Simulation summary

[Boltzmann equation in r²SCAN, with Li's mass set to 107.9] LiGaTeS in Pna2_1, temperature: 300, mass of: Li, mass: 107.9: mean lattice thermal conductivity at 300 K by the Boltzmann equation in r2SCAN, with one element's mass changed = 2.25 W/(m K), lattice thermal conductivity in its best direction at 300 K by the Boltzmann equation in r2SCAN, with one element's mass changed = 2.52 W/(m K), lattice thermal conductivity in its worst direction at 300 K by the Boltzmann equation in r2SCAN, with one element's mass changed = 2.09 W/(m K), ratio of the best direction's lattice thermal conductivity to the worst's at 300 K by the Boltzmann equation in r2SCAN, with one element's mass changed = 1.20, mean lattice thermal conductivity with one isotope of each element at 300 K by the Boltzmann equation in r2SCAN, with one element's mass changed = 2.30 W/(m K), mean width of the phonons, as a share of their frequency, at 300 K by the Boltzmann equation in r2SCAN, with one element's mass changed = 2.25 %
[Boltzmann equation in r²SCAN+rVV10, with In's mass set to 69.7] CdIn2Se4 in I-42m, temperature: 300, mass of: In, mass: 69.7: mean lattice thermal conductivity at 300 K by the Boltzmann equation in r2SCAN, with one element's mass changed = 4.30 W/(m K), lattice thermal conductivity in its best direction at 300 K by the Boltzmann equation in r2SCAN, with one element's mass changed = 4.80 W/(m K), lattice thermal conductivity in its worst direction at 300 K by the Boltzmann equation in r2SCAN, with one element's mass changed = 3.29 W/(m K), ratio of the best direction's lattice thermal conductivity to the worst's at 300 K by the Boltzmann equation in r2SCAN, with one element's mass changed = 1.46, mean lattice thermal conductivity with one isotope of each element at 300 K by the Boltzmann equation in r2SCAN, with one element's mass changed = 4.37 W/(m K), mean width of the phonons, as a share of their frequency, at 300 K by the Boltzmann equation in r2SCAN, with one element's mass changed = 1.18 %
[Boltzmann equation in r²SCAN, with Zr's mass set to 178.5] Hf2ZrN4 in C2/m, temperature: 300, mass of: Zr, mass: 178.5: mean lattice thermal conductivity at 300 K by the Boltzmann equation in r2SCAN, with one element's mass changed = 11.43 W/(m K), lattice thermal conductivity in its best direction at 300 K by the Boltzmann equation in r2SCAN, with one element's mass changed = 16.05 W/(m K), lattice thermal conductivity in its worst direction at 300 K by the Boltzmann equation in r2SCAN, with one element's mass changed = 8.56 W/(m K), ratio of the best direction's lattice thermal conductivity to the worst's at 300 K by the Boltzmann equation in r2SCAN, with one element's mass changed = 1.88, mean lattice thermal conductivity with one isotope of each element at 300 K by the Boltzmann equation in r2SCAN, with one element's mass changed = 11.61 W/(m K), mean width of the phonons, as a share of their frequency, at 300 K by the Boltzmann equation in r2SCAN, with one element's mass changed = 1.55 %
[Boltzmann equation in r²SCAN+rVV10, with Se's mass set to 32.1] InSiSe3 in P-31m, temperature: 300, mass of: Se, mass: 32.1: mean lattice thermal conductivity at 300 K by the Boltzmann equation in r2SCAN, with one element's mass changed = 3.99 W/(m K), lattice thermal conductivity in its best direction at 300 K by the Boltzmann equation in r2SCAN, with one element's mass changed = 4.90 W/(m K), lattice thermal conductivity in its worst direction at 300 K by the Boltzmann equation in r2SCAN, with one element's mass changed = 2.16 W/(m K), ratio of the best direction's lattice thermal conductivity to the worst's at 300 K by the Boltzmann equation in r2SCAN, with one element's mass changed = 2.27, mean lattice thermal conductivity with one isotope of each element at 300 K by the Boltzmann equation in r2SCAN, with one element's mass changed = 4.02 W/(m K), mean width of the phonons, as a share of their frequency, at 300 K by the Boltzmann equation in r2SCAN, with one element's mass changed = 2.00 %
[Boltzmann equation in r²SCAN, with Na's mass set to 4] NaGaSi2O6 in C2/c, temperature: 300, mass of: Na, mass: 4.0: mean lattice thermal conductivity at 300 K by the Boltzmann equation in r2SCAN, with one element's mass changed = 9.91 W/(m K), lattice thermal conductivity in its best direction at 300 K by the Boltzmann equation in r2SCAN, with one element's mass changed = 13.89 W/(m K), lattice thermal conductivity in its worst direction at 300 K by the Boltzmann equation in r2SCAN, with one element's mass changed = 7.87 W/(m K), ratio of the best direction's lattice thermal conductivity to the worst's at 300 K by the Boltzmann equation in r2SCAN, with one element's mass changed = 1.76, mean lattice thermal conductivity with one isotope of each element at 300 K by the Boltzmann equation in r2SCAN, with one element's mass changed = 9.96 W/(m K), mean width of the phonons, as a share of their frequency, at 300 K by the Boltzmann equation in r2SCAN, with one element's mass changed = 1.60 %
[Boltzmann equation in r²SCAN, with Hg's mass set to 24.3] ordered Mg0.5Hg0.5SiP2 in I-4, temperature: 300, grain: 20, mass of: Hg, mass: 24.3: mean lattice thermal conductivity at 300 K by the Boltzmann equation in r2SCAN, with one element's mass changed = 16.58 W/(m K), lattice thermal conductivity in its best direction at 300 K by the Boltzmann equation in r2SCAN, with one element's mass changed = 17.09 W/(m K), lattice thermal conductivity in its worst direction at 300 K by the Boltzmann equation in r2SCAN, with one element's mass changed = 16.33 W/(m K), ratio of the best direction's lattice thermal conductivity to the worst's at 300 K by the Boltzmann equation in r2SCAN, with one element's mass changed = 1.05, mean lattice thermal conductivity with one isotope of each element at 300 K by the Boltzmann equation in r2SCAN, with one element's mass changed = 16.71 W/(m K), mean width of the phonons, as a share of their frequency, at 300 K by the Boltzmann equation in r2SCAN, with one element's mass changed = 0.87 %
[Boltzmann equation in r²SCAN+rVV10, with Pb's mass set to 118.7] In5PbSb3Te in P1, temperature: 300, mass of: Pb, mass: 118.7 (remark: without scattering by electrons; metallic, and in good metals electrons carry most of the heat; the lattice part leaves out scattering by electrons, so may be too high): mean lattice thermal conductivity at 300 K by the Boltzmann equation in r2SCAN, with one element's mass changed = 3.72 W/(m K), lattice thermal conductivity in its best direction at 300 K by the Boltzmann equation in r2SCAN, with one element's mass changed = 3.78 W/(m K), lattice thermal conductivity in its worst direction at 300 K by the Boltzmann equation in r2SCAN, with one element's mass changed = 3.64 W/(m K), ratio of the best direction's lattice thermal conductivity to the worst's at 300 K by the Boltzmann equation in r2SCAN, with one element's mass changed = 1.04, mean lattice thermal conductivity with one isotope of each element at 300 K by the Boltzmann equation in r2SCAN, with one element's mass changed = 3.73 W/(m K), lattice thermal conductivity along a at 300 K by the Boltzmann equation in r2SCAN, with one element's mass changed = 3.76 W/(m K)
[Boltzmann equation in r²SCAN, with S's mass set to 103.3] Cu2MgSnS4 in I-42m, temperature: 300, mass of: S, mass: 103.3: mean lattice thermal conductivity at 300 K by the Boltzmann equation in r2SCAN, with one element's mass changed = 5.49 W/(m K), lattice thermal conductivity in its best direction at 300 K by the Boltzmann equation in r2SCAN, with one element's mass changed = 5.86 W/(m K), lattice thermal conductivity in its worst direction at 300 K by the Boltzmann equation in r2SCAN, with one element's mass changed = 4.76 W/(m K), ratio of the best direction's lattice thermal conductivity to the worst's at 300 K by the Boltzmann equation in r2SCAN, with one element's mass changed = 1.23, mean lattice thermal conductivity with one isotope of each element at 300 K by the Boltzmann equation in r2SCAN, with one element's mass changed = 5.54 W/(m K), mean width of the phonons, as a share of their frequency, at 300 K by the Boltzmann equation in r2SCAN, with one element's mass changed = 2.06 %
[Boltzmann equation in r²SCAN, with Te's mass set to 209] NaCl-type barium monotelluride, temperature: 300, grain: 50, mass of: Te, mass: 209.0: mean lattice thermal conductivity at 300 K by the Boltzmann equation in r2SCAN, with one element's mass changed = 6.16 W/(m K), lattice thermal conductivity in its best direction at 300 K by the Boltzmann equation in r2SCAN, with one element's mass changed = 6.16 W/(m K), lattice thermal conductivity in its worst direction at 300 K by the Boltzmann equation in r2SCAN, with one element's mass changed = 6.16 W/(m K), ratio of the best direction's lattice thermal conductivity to the worst's at 300 K by the Boltzmann equation in r2SCAN, with one element's mass changed = 1.00, mean lattice thermal conductivity with one isotope of each element at 300 K by the Boltzmann equation in r2SCAN, with one element's mass changed = 6.42 W/(m K), mean width of the phonons, as a share of their frequency, at 300 K by the Boltzmann equation in r2SCAN, with one element's mass changed = 1.01 %
[Boltzmann equation in r²SCAN, with Sr's mass set to 24.3] SrZn2BeO4 in I-42m, temperature: 300, grain: 20, mass of: Sr, mass: 24.3: mean lattice thermal conductivity at 300 K by the Boltzmann equation in r2SCAN, with one element's mass changed = 7.91 W/(m K), lattice thermal conductivity in its best direction at 300 K by the Boltzmann equation in r2SCAN, with one element's mass changed = 8.93 W/(m K), lattice thermal conductivity in its worst direction at 300 K by the Boltzmann equation in r2SCAN, with one element's mass changed = 5.88 W/(m K), ratio of the best direction's lattice thermal conductivity to the worst's at 300 K by the Boltzmann equation in r2SCAN, with one element's mass changed = 1.52, mean lattice thermal conductivity with one isotope of each element at 300 K by the Boltzmann equation in r2SCAN, with one element's mass changed = 8.06 W/(m K), mean width of the phonons, as a share of their frequency, at 300 K by the Boltzmann equation in r2SCAN, with one element's mass changed = 2.06 %
[Boltzmann equation in r²SCAN, with Hg's mass set to 65] defect chalcopyrite HgAl2Te4, temperature: 300, mass of: Hg, mass: 65.0: mean lattice thermal conductivity at 300 K by the Boltzmann equation in r2SCAN, with one element's mass changed = 3.12 W/(m K), lattice thermal conductivity in its best direction at 300 K by the Boltzmann equation in r2SCAN, with one element's mass changed = 3.26 W/(m K), lattice thermal conductivity in its worst direction at 300 K by the Boltzmann equation in r2SCAN, with one element's mass changed = 3.05 W/(m K), ratio of the best direction's lattice thermal conductivity to the worst's at 300 K by the Boltzmann equation in r2SCAN, with one element's mass changed = 1.07, mean lattice thermal conductivity with one isotope of each element at 300 K by the Boltzmann equation in r2SCAN, with one element's mass changed = 3.16 W/(m K), mean width of the phonons, as a share of their frequency, at 300 K by the Boltzmann equation in r2SCAN, with one element's mass changed = 1.33 %
[Boltzmann equation in r²SCAN, with S's mass set to 79] HgBeS2 in I-42d, temperature: 300, mass of: S, mass: 79.0: mean lattice thermal conductivity at 300 K by the Boltzmann equation in r2SCAN, with one element's mass changed = 1.84 W/(m K), lattice thermal conductivity in its best direction at 300 K by the Boltzmann equation in r2SCAN, with one element's mass changed = 1.97 W/(m K), lattice thermal conductivity in its worst direction at 300 K by the Boltzmann equation in r2SCAN, with one element's mass changed = 1.59 W/(m K), ratio of the best direction's lattice thermal conductivity to the worst's at 300 K by the Boltzmann equation in r2SCAN, with one element's mass changed = 1.24, mean lattice thermal conductivity with one isotope of each element at 300 K by the Boltzmann equation in r2SCAN, with one element's mass changed = 1.85 W/(m K), mean width of the phonons, as a share of their frequency, at 300 K by the Boltzmann equation in r2SCAN, with one element's mass changed = 3.00 %
[Boltzmann equation in r²SCAN+rVV10, with K's mass set to 132.9] KNdTe2 in R-3m, temperature: 300, mass of: K, mass: 132.9: mean lattice thermal conductivity at 300 K by the Boltzmann equation in r2SCAN, with one element's mass changed = 2.25 W/(m K), lattice thermal conductivity in its best direction at 300 K by the Boltzmann equation in r2SCAN, with one element's mass changed = 2.53 W/(m K), lattice thermal conductivity in its worst direction at 300 K by the Boltzmann equation in r2SCAN, with one element's mass changed = 1.71 W/(m K), ratio of the best direction's lattice thermal conductivity to the worst's at 300 K by the Boltzmann equation in r2SCAN, with one element's mass changed = 1.48, mean lattice thermal conductivity with one isotope of each element at 300 K by the Boltzmann equation in r2SCAN, with one element's mass changed = 2.28 W/(m K), mean width of the phonons, as a share of their frequency, at 300 K by the Boltzmann equation in r2SCAN, with one element's mass changed = 1.62 %
[Boltzmann equation in r²SCAN, with Pt's mass set to 73] CaPtTeO6 in P312, temperature: 300, mass of: Pt, mass: 73.0: mean lattice thermal conductivity at 300 K by the Boltzmann equation in r2SCAN, with one element's mass changed = 13.98 W/(m K), lattice thermal conductivity in its best direction at 300 K by the Boltzmann equation in r2SCAN, with one element's mass changed = 18.06 W/(m K), lattice thermal conductivity in its worst direction at 300 K by the Boltzmann equation in r2SCAN, with one element's mass changed = 5.82 W/(m K), ratio of the best direction's lattice thermal conductivity to the worst's at 300 K by the Boltzmann equation in r2SCAN, with one element's mass changed = 3.11, mean lattice thermal conductivity with one isotope of each element at 300 K by the Boltzmann equation in r2SCAN, with one element's mass changed = 14.30 W/(m K), mean width of the phonons, as a share of their frequency, at 300 K by the Boltzmann equation in r2SCAN, with one element's mass changed = 0.63 %
[Boltzmann equation in r²SCAN, with Mg's mass set to 112.4] B3 magnesium telluride, temperature: 300, mass of: Mg, mass: 112.4: mean lattice thermal conductivity at 300 K by the Boltzmann equation in r2SCAN, with one element's mass changed = 9.21 W/(m K), lattice thermal conductivity in its best direction at 300 K by the Boltzmann equation in r2SCAN, with one element's mass changed = 9.21 W/(m K), lattice thermal conductivity in its worst direction at 300 K by the Boltzmann equation in r2SCAN, with one element's mass changed = 9.21 W/(m K), ratio of the best direction's lattice thermal conductivity to the worst's at 300 K by the Boltzmann equation in r2SCAN, with one element's mass changed = 1.00, mean lattice thermal conductivity with one isotope of each element at 300 K by the Boltzmann equation in r2SCAN, with one element's mass changed = 9.63 W/(m K), mean width of the phonons, as a share of their frequency, at 300 K by the Boltzmann equation in r2SCAN, with one element's mass changed = 1.18 %
[Boltzmann equation in r²SCAN+rVV10, with Mg's mass set to 112.4] chalcopyrite MgSnP2, temperature: 300, mass of: Mg, mass: 112.4: mean lattice thermal conductivity at 300 K by the Boltzmann equation in r2SCAN, with one element's mass changed = 23.87 W/(m K), lattice thermal conductivity in its best direction at 300 K by the Boltzmann equation in r2SCAN, with one element's mass changed = 25.34 W/(m K), lattice thermal conductivity in its worst direction at 300 K by the Boltzmann equation in r2SCAN, with one element's mass changed = 23.14 W/(m K), ratio of the best direction's lattice thermal conductivity to the worst's at 300 K by the Boltzmann equation in r2SCAN, with one element's mass changed = 1.10, mean lattice thermal conductivity with one isotope of each element at 300 K by the Boltzmann equation in r2SCAN, with one element's mass changed = 26.49 W/(m K), mean width of the phonons, as a share of their frequency, at 300 K by the Boltzmann equation in r2SCAN, with one element's mass changed = 0.40 %
[Boltzmann equation in r²SCAN, with Pt's mass set to 42] Mg2Pt3O8 in R-3m, temperature: 300, mass of: Pt, mass: 42.0: mean lattice thermal conductivity at 300 K by the Boltzmann equation in r2SCAN, with one element's mass changed = 20.24 W/(m K), lattice thermal conductivity in its best direction at 300 K by the Boltzmann equation in r2SCAN, with one element's mass changed = 24.38 W/(m K), lattice thermal conductivity in its worst direction at 300 K by the Boltzmann equation in r2SCAN, with one element's mass changed = 11.98 W/(m K), ratio of the best direction's lattice thermal conductivity to the worst's at 300 K by the Boltzmann equation in r2SCAN, with one element's mass changed = 2.03, mean lattice thermal conductivity with one isotope of each element at 300 K by the Boltzmann equation in r2SCAN, with one element's mass changed = 20.40 W/(m K), mean width of the phonons, as a share of their frequency, at 300 K by the Boltzmann equation in r2SCAN, with one element's mass changed = 1.19 %
[Boltzmann equation in r²SCAN+rVV10, with As's mass set to 31] Sr2AsCl in R-3m, temperature: 300, mass of: As, mass: 31.0: mean lattice thermal conductivity at 300 K by the Boltzmann equation in r2SCAN, with one element's mass changed = 1.84 W/(m K), lattice thermal conductivity in its best direction at 300 K by the Boltzmann equation in r2SCAN, with one element's mass changed = 2.11 W/(m K), lattice thermal conductivity in its worst direction at 300 K by the Boltzmann equation in r2SCAN, with one element's mass changed = 1.30 W/(m K), ratio of the best direction's lattice thermal conductivity to the worst's at 300 K by the Boltzmann equation in r2SCAN, with one element's mass changed = 1.62, mean lattice thermal conductivity with one isotope of each element at 300 K by the Boltzmann equation in r2SCAN, with one element's mass changed = 1.84 W/(m K), mean width of the phonons, as a share of their frequency, at 300 K by the Boltzmann equation in r2SCAN, with one element's mass changed = 3.25 %
[Boltzmann equation in r²SCAN, with In's mass set to 24.3] Mg2InPN4 in Pmn2_1, temperature: 300, mass of: In, mass: 24.3: mean lattice thermal conductivity at 300 K by the Boltzmann equation in r2SCAN, with one element's mass changed = 46.44 W/(m K), lattice thermal conductivity in its best direction at 300 K by the Boltzmann equation in r2SCAN, with one element's mass changed = 53.53 W/(m K), lattice thermal conductivity in its worst direction at 300 K by the Boltzmann equation in r2SCAN, with one element's mass changed = 36.84 W/(m K), ratio of the best direction's lattice thermal conductivity to the worst's at 300 K by the Boltzmann equation in r2SCAN, with one element's mass changed = 1.45, mean lattice thermal conductivity with one isotope of each element at 300 K by the Boltzmann equation in r2SCAN, with one element's mass changed = 48.12 W/(m K), mean width of the phonons, as a share of their frequency, at 300 K by the Boltzmann equation in r2SCAN, with one element's mass changed = 0.49 %
[Boltzmann equation in r²SCAN, with Li's mass set to 23] chalcopyrite LiInTe2 in I-42d, temperature: 300, mass of: Li, mass: 23.0: mean lattice thermal conductivity at 300 K by the Boltzmann equation in r2SCAN, with one element's mass changed = 4.60 W/(m K), lattice thermal conductivity in its best direction at 300 K by the Boltzmann equation in r2SCAN, with one element's mass changed = 5.72 W/(m K), lattice thermal conductivity in its worst direction at 300 K by the Boltzmann equation in r2SCAN, with one element's mass changed = 4.03 W/(m K), ratio of the best direction's lattice thermal conductivity to the worst's at 300 K by the Boltzmann equation in r2SCAN, with one element's mass changed = 1.42, mean lattice thermal conductivity with one isotope of each element at 300 K by the Boltzmann equation in r2SCAN, with one element's mass changed = 4.67 W/(m K), mean width of the phonons, as a share of their frequency, at 300 K by the Boltzmann equation in r2SCAN, with one element's mass changed = 1.24 %
[Boltzmann equation in r²SCAN+rVV10, with Cd's mass set to 24.3] ordered Mg0.25Cd0.25Zn0.5Te in I-4, temperature: 300, mass of: Cd, mass: 24.3: mean lattice thermal conductivity at 300 K by the Boltzmann equation in r2SCAN, with one element's mass changed = 10.64 W/(m K), lattice thermal conductivity in its best direction at 300 K by the Boltzmann equation in r2SCAN, with one element's mass changed = 10.70 W/(m K), lattice thermal conductivity in its worst direction at 300 K by the Boltzmann equation in r2SCAN, with one element's mass changed = 10.61 W/(m K), ratio of the best direction's lattice thermal conductivity to the worst's at 300 K by the Boltzmann equation in r2SCAN, with one element's mass changed = 1.01, mean lattice thermal conductivity with one isotope of each element at 300 K by the Boltzmann equation in r2SCAN, with one element's mass changed = 10.93 W/(m K), mean width of the phonons, as a share of their frequency, at 300 K by the Boltzmann equation in r2SCAN, with one element's mass changed = 1.13 %
[Boltzmann equation in r²SCAN, with Al's mass set to 200] Sc3AlO6 in R-3, temperature: 300, mass of: Al, mass: 200.0: mean lattice thermal conductivity at 300 K by the Boltzmann equation in r2SCAN, with one element's mass changed = 11.02 W/(m K), lattice thermal conductivity in its best direction at 300 K by the Boltzmann equation in r2SCAN, with one element's mass changed = 11.26 W/(m K), lattice thermal conductivity in its worst direction at 300 K by the Boltzmann equation in r2SCAN, with one element's mass changed = 10.55 W/(m K), ratio of the best direction's lattice thermal conductivity to the worst's at 300 K by the Boltzmann equation in r2SCAN, with one element's mass changed = 1.07, mean lattice thermal conductivity with one isotope of each element at 300 K by the Boltzmann equation in r2SCAN, with one element's mass changed = 11.02 W/(m K), mean width of the phonons, as a share of their frequency, at 300 K by the Boltzmann equation in r2SCAN, with one element's mass changed = 1.41 %
[Boltzmann equation in r²SCAN, with Mg's mass set to 127.6] MgMnTe2 in P-4m2, temperature: 300, mass of: Mg, mass: 127.6 (remark: without scattering by spins): mean lattice thermal conductivity at 300 K by the Boltzmann equation in r2SCAN, with one element's mass changed = 7.11 W/(m K), lattice thermal conductivity in its best direction at 300 K by the Boltzmann equation in r2SCAN, with one element's mass changed = 7.20 W/(m K), lattice thermal conductivity in its worst direction at 300 K by the Boltzmann equation in r2SCAN, with one element's mass changed = 7.06 W/(m K), ratio of the best direction's lattice thermal conductivity to the worst's at 300 K by the Boltzmann equation in r2SCAN, with one element's mass changed = 1.02, mean lattice thermal conductivity with one isotope of each element at 300 K by the Boltzmann equation in r2SCAN, with one element's mass changed = 7.33 W/(m K), lattice thermal conductivity along a at 300 K by the Boltzmann equation in r2SCAN, with one element's mass changed = 7.06 W/(m K)
[Boltzmann equation in r²SCAN, with Si's mass set to 72.6] 9R-barium metasilicate, temperature: 300, mass of: Si, mass: 72.6: mean lattice thermal conductivity at 300 K by the Boltzmann equation in r2SCAN, with one element's mass changed = 3.29 W/(m K), lattice thermal conductivity in its best direction at 300 K by the Boltzmann equation in r2SCAN, with one element's mass changed = 4.05 W/(m K), lattice thermal conductivity in its worst direction at 300 K by the Boltzmann equation in r2SCAN, with one element's mass changed = 2.91 W/(m K), ratio of the best direction's lattice thermal conductivity to the worst's at 300 K by the Boltzmann equation in r2SCAN, with one element's mass changed = 1.39, mean lattice thermal conductivity with one isotope of each element at 300 K by the Boltzmann equation in r2SCAN, with one element's mass changed = 3.30 W/(m K), mean width of the phonons, as a share of their frequency, at 300 K by the Boltzmann equation in r2SCAN, with one element's mass changed = 4.49 %
[Boltzmann equation in r²SCAN, with Li's mass set to 30] RbLiCdSe2 in I-4m2, temperature: 300, mass of: Li, mass: 30.0: mean lattice thermal conductivity at 300 K by the Boltzmann equation in r2SCAN, with one element's mass changed = 1.07 W/(m K), lattice thermal conductivity in its best direction at 300 K by the Boltzmann equation in r2SCAN, with one element's mass changed = 1.30 W/(m K), lattice thermal conductivity in its worst direction at 300 K by the Boltzmann equation in r2SCAN, with one element's mass changed = 0.62 W/(m K), ratio of the best direction's lattice thermal conductivity to the worst's at 300 K by the Boltzmann equation in r2SCAN, with one element's mass changed = 2.11, mean lattice thermal conductivity with one isotope of each element at 300 K by the Boltzmann equation in r2SCAN, with one element's mass changed = 1.08 W/(m K), mean width of the phonons, as a share of their frequency, at 300 K by the Boltzmann equation in r2SCAN, with one element's mass changed = 3.77 %
[Boltzmann equation in r²SCAN+rVV10, with Te's mass set to 79] AgZn2AlTe4 in I-42m, temperature: 300, mass of: Te, mass: 79.0: mean lattice thermal conductivity at 300 K by the Boltzmann equation in r2SCAN, with one element's mass changed = 3.99 W/(m K), lattice thermal conductivity in its best direction at 300 K by the Boltzmann equation in r2SCAN, with one element's mass changed = 4.15 W/(m K), lattice thermal conductivity in its worst direction at 300 K by the Boltzmann equation in r2SCAN, with one element's mass changed = 3.68 W/(m K), ratio of the best direction's lattice thermal conductivity to the worst's at 300 K by the Boltzmann equation in r2SCAN, with one element's mass changed = 1.13, mean lattice thermal conductivity with one isotope of each element at 300 K by the Boltzmann equation in r2SCAN, with one element's mass changed = 4.04 W/(m K), mean width of the phonons, as a share of their frequency, at 300 K by the Boltzmann equation in r2SCAN, with one element's mass changed = 1.86 %
[Boltzmann equation in r²SCAN, with Mg's mass set to 65.4] Mg4ZnSe5 in R3m, temperature: 300, mass of: Mg, mass: 65.4: mean lattice thermal conductivity at 300 K by the Boltzmann equation in r2SCAN, with one element's mass changed = 12.09 W/(m K), lattice thermal conductivity in its best direction at 300 K by the Boltzmann equation in r2SCAN, with one element's mass changed = 12.96 W/(m K), lattice thermal conductivity in its worst direction at 300 K by the Boltzmann equation in r2SCAN, with one element's mass changed = 10.34 W/(m K), ratio of the best direction's lattice thermal conductivity to the worst's at 300 K by the Boltzmann equation in r2SCAN, with one element's mass changed = 1.25, mean lattice thermal conductivity with one isotope of each element at 300 K by the Boltzmann equation in r2SCAN, with one element's mass changed = 12.71 W/(m K), mean width of the phonons, as a share of their frequency, at 300 K by the Boltzmann equation in r2SCAN, with one element's mass changed = 0.94 %
[Boltzmann equation in r²SCAN, with Al's mass set to 300] Al2Si2O7 in C2/c, temperature: 300, mass of: Al, mass: 300.0: mean lattice thermal conductivity at 300 K by the Boltzmann equation in r2SCAN, with one element's mass changed = 16.66 W/(m K), lattice thermal conductivity in its best direction at 300 K by the Boltzmann equation in r2SCAN, with one element's mass changed = 18.17 W/(m K), lattice thermal conductivity in its worst direction at 300 K by the Boltzmann equation in r2SCAN, with one element's mass changed = 15.14 W/(m K), ratio of the best direction's lattice thermal conductivity to the worst's at 300 K by the Boltzmann equation in r2SCAN, with one element's mass changed = 1.20, mean lattice thermal conductivity with one isotope of each element at 300 K by the Boltzmann equation in r2SCAN, with one element's mass changed = 16.68 W/(m K), mean width of the phonons, as a share of their frequency, at 300 K by the Boltzmann equation in r2SCAN, with one element's mass changed = 0.88 %
[Boltzmann equation in r²SCAN, with Si's mass set to 72.6] FeSi-type ruthenium monosilicide, temperature: 300, mass of: Si, mass: 72.6: mean lattice thermal conductivity at 300 K by the Boltzmann equation in r2SCAN, with one element's mass changed = 11.23 W/(m K), lattice thermal conductivity in its best direction at 300 K by the Boltzmann equation in r2SCAN, with one element's mass changed = 11.23 W/(m K), lattice thermal conductivity in its worst direction at 300 K by the Boltzmann equation in r2SCAN, with one element's mass changed = 11.23 W/(m K), ratio of the best direction's lattice thermal conductivity to the worst's at 300 K by the Boltzmann equation in r2SCAN, with one element's mass changed = 1.00, mean lattice thermal conductivity with one isotope of each element at 300 K by the Boltzmann equation in r2SCAN, with one element's mass changed = 11.73 W/(m K), mean width of the phonons, as a share of their frequency, at 300 K by the Boltzmann equation in r2SCAN, with one element's mass changed = 0.54 %
[Boltzmann equation in r²SCAN, with Bi's mass set to 72.6] NaBaBi in P-62m, temperature: 300, mass of: Bi, mass: 72.6: mean lattice thermal conductivity at 300 K by the Boltzmann equation in r2SCAN, with one element's mass changed = 1.39 W/(m K), lattice thermal conductivity in its best direction at 300 K by the Boltzmann equation in r2SCAN, with one element's mass changed = 1.74 W/(m K), lattice thermal conductivity in its worst direction at 300 K by the Boltzmann equation in r2SCAN, with one element's mass changed = 1.21 W/(m K), ratio of the best direction's lattice thermal conductivity to the worst's at 300 K by the Boltzmann equation in r2SCAN, with one element's mass changed = 1.43, mean lattice thermal conductivity with one isotope of each element at 300 K by the Boltzmann equation in r2SCAN, with one element's mass changed = 1.39 W/(m K), mean width of the phonons, as a share of their frequency, at 300 K by the Boltzmann equation in r2SCAN, with one element's mass changed = 1.93 %
[Boltzmann equation in r²SCAN, with Cd's mass set to 40.1] Cd2UO5 in C2/c, temperature: 300, mass of: Cd, mass: 40.1: mean lattice thermal conductivity at 300 K by the Boltzmann equation in r2SCAN, with one element's mass changed = 1.84 W/(m K), lattice thermal conductivity in its best direction at 300 K by the Boltzmann equation in r2SCAN, with one element's mass changed = 2.32 W/(m K), lattice thermal conductivity in its worst direction at 300 K by the Boltzmann equation in r2SCAN, with one element's mass changed = 1.54 W/(m K), ratio of the best direction's lattice thermal conductivity to the worst's at 300 K by the Boltzmann equation in r2SCAN, with one element's mass changed = 1.50, mean lattice thermal conductivity with one isotope of each element at 300 K by the Boltzmann equation in r2SCAN, with one element's mass changed = 1.84 W/(m K), mean width of the phonons, as a share of their frequency, at 300 K by the Boltzmann equation in r2SCAN, with one element's mass changed = 5.91 %
[Boltzmann equation in r²SCAN, with Sc's mass set to 114.8] Sc2In4O9 in P-3c1, temperature: 300, mass of: Sc, mass: 114.8: mean lattice thermal conductivity at 300 K by the Boltzmann equation in r2SCAN, with one element's mass changed = 13.04 W/(m K), lattice thermal conductivity in its best direction at 300 K by the Boltzmann equation in r2SCAN, with one element's mass changed = 13.37 W/(m K), lattice thermal conductivity in its worst direction at 300 K by the Boltzmann equation in r2SCAN, with one element's mass changed = 12.88 W/(m K), ratio of the best direction's lattice thermal conductivity to the worst's at 300 K by the Boltzmann equation in r2SCAN, with one element's mass changed = 1.04, mean lattice thermal conductivity with one isotope of each element at 300 K by the Boltzmann equation in r2SCAN, with one element's mass changed = 13.12 W/(m K), mean width of the phonons, as a share of their frequency, at 300 K by the Boltzmann equation in r2SCAN, with one element's mass changed = 1.96 %